Computed values

According to rev-vdW-DF2, H₂O* on Mo(110) at an EtCp precoverage of 2.3 nm⁻² (1.75 nm² cell) has a net Bader charge on the adsorbate of -0.08 e, a work function change on adsorption of -0.08 eV and a highest harmonic wavenumber of the adsorbate of 3559 cm-1.
At the rev-vdW-DF2 level, O₃ on Ru(101̄5) with 8.9 preadsorbed O atoms per nm² (1.35 nm² cell) (remark: an adsorbed state may be short-lived; it may split as it lands; the search may have missed a lower arrangement of the layer) shows a net Bader charge on the adsorbate of -0.63 e, a work function change on adsorption of 0.25 eV and a highest harmonic wavenumber of the adsorbate of 803 cm-1.